[DFT-r2SCAN] HfTaAlC in P6_3mc: shear modulus G = 127 GPa, modulus of elasticity in tension = 308 GPa
[r2SCAN+rVV10] LaTh2As3 in C2/m: shear modulus G = 52 GPa, modulus of elasticity in tension = 132 GPa